First-principles data

| compound | symmetry | case | method | result |
|---|---|---|---|---|
| Ag3Sn | P6_3/mmc | point defect Sn_Ag^0, tin-rich, 24 atoms/cell | PET-MAD-S 1.6 (machine-learned potential) | formation enthalpy 0.62 eV |
| hcp Ni | P63/mmc | Au substituting for Ni, 1 in 36 | r2SCAN meta-GGA | energy of substitution 0.71 eV |
| ordered InP0.25As0.75(11-20) surface | R-3m | 4.0-Å-thick slab | r2SCAN meta-GGA | surface energy γ 0.47 J/m² |
| YWN3 | C2/c | - | r2SCAN meta-GGA | computed minimum vertical band gap 2.872 eV |